formula	symmetry	method	result	experiment
NdPt3Ga2 intermetallic	#191	r2SCAN	D_calc 13.39 g/cc; ΔE vs. competing phases -3 meV atom⁻¹; total DOS at the Fermi energy 0.30 per eV per atom	-
silver rhodium telluride (AgRhTe4)	#10	r2SCAN+rVV10	D_calc 7.60 g/cc; ΔE vs. competing phases 27 meV atom⁻¹; cohesive energy 3.38 eV/atom; total DOS at the Fermi energy 0.34 per eV per atom	-
scandium gallium nitride (Sc3GaN)	#221	PBEsol	D_calc 4.45 g/cc; ΔE vs. competing phases -99 meV atom⁻¹; total DOS at the Fermi energy 0.42 per eV per atom	-
vanadium telluride (VTe3)	#63	r2SCAN+rVV10	D_calc 7.14 g/cc; ΔE vs. competing phases 162 meV atom⁻¹; cohesive energy 3.36 eV/atom; total DOS at the Fermi energy 0.38 per eV per atom	-
cadmium zinc nickel oxide (Cd24Zn7NiO32)	#8	r2SCAN	D_calc 6.44 g/cc; ΔE vs. competing phases 72 meV atom⁻¹; cohesive energy 3.32 eV/atom	-
CaCu5-type LaCu5	P6/mmm	r2SCAN	D_calc 8.13 g/cc; cohesive energy 4.04 eV/atom; total DOS at the Fermi energy 0.625 per eV per atom	-
LiGe3AsTe5	R3m	optB86b-vdW	D_calc 5.89 g/cc; ΔE vs. competing phases 17 meV atom⁻¹	-
palladium germanide (PdGe64)	#166	revTPSS	D_calc 5.31 g/cc; total DOS at the Fermi energy 0.02 per eV per atom	-
WNbSeS3	#6	r2SCAN+D4	D_calc 6.39 g/cc; ΔE vs. competing phases 26 meV atom⁻¹; total DOS at the Fermi energy 0.37 per eV per atom	-
Os3Pt intermetallic	#139	r2SCAN	D_calc 22.26 g/cc; ΔE vs. competing phases 206 meV atom⁻¹; cohesive energy 7.30 eV/atom; total DOS at the Fermi energy 0.86 per eV per atom	-
SnCa7Si8Te8O48	#149	r2SCANh	D_calc 4.69 g/cc; ΔE vs. competing phases 54 meV atom⁻¹	-
silver beryllium tin sulfide (Ag2BeSnS4)	#121	r2SCAN+rVV10	D_calc 4.69 g/cc; ΔE vs. competing phases 51 meV atom⁻¹; cohesive energy 3.74 eV/atom	-
scandium tungsten carbide (Sc2WC2)	#15	r2SCAN	D_calc 7.07 g/cc; ΔE vs. competing phases -38 meV atom⁻¹; cohesive energy 6.82 eV/atom; total DOS at the Fermi energy 0.39 per eV per atom	-
BaNa2Si2O6	#4	r2SCAN+rVV10	D_calc 3.67 g/cc; ΔE vs. competing phases 4 meV atom⁻¹; cohesive energy 5.72 eV/atom	-
PuFeAl4	Pmma	r2SCAN	D_calc 6.61 g/cc; ΔE vs. competing phases 16 meV atom⁻¹; cohesive energy 4.07 eV/atom; total DOS at the Fermi energy 0.48 per eV per atom	-
monoclinic SnK2Br6	-	r2SCAN	D_calc 3.70 g/cc; ΔE vs. competing phases -53 meV atom⁻¹; cohesive energy 2.80 eV/atom	SnK2Br6 (phase not stated): density 3.783 g/cm³